Calculated properties

## H interstitial near the nitrided SiO2/4H-SiC interface on the polar faces, 4.9 Å into the 4H-SiC from interface 1, the Si face, (0001), of 4H-SiC against nitrided SiO2, bonded to 1 C + 1 Si at charge +1, bonded to 2 Si at charge -1
TASK results
remark: one site in one model; a metastable level in HSE06; the same calculation in HSE06 missed its lab check
(+1/0) charge transition level above the VBM of 4H-SiC: 2.58 eV